DFT results

With DFT (PBEsol), we obtain for ordered Hg0.2Zn0.8Te in I-4m2 (+3.6% shear strain between [100] and [001]) a lowest zone-center optical phonon frequency (negative if imaginary) of 24.97 cm-1.